Calculated properties

GGA-PBEsol run on Sc3PTe (space group P-1, #2), O_i (q = 0), 30-atom host supercell, chemical potentials taken from the elemental phases finished: formation enthalpy = -5.35 eV
optB86b-vdW run on Mg2Pt9Sb (space group P4/mmm, #123), V_Pt (q = 0) (site 2 of 4), 24-atom host supercell, chemical potentials taken from the elemental phases (remark: doubtful: it includes the strain energy of another functional's geometry) finished: formation enthalpy = 1.56 eV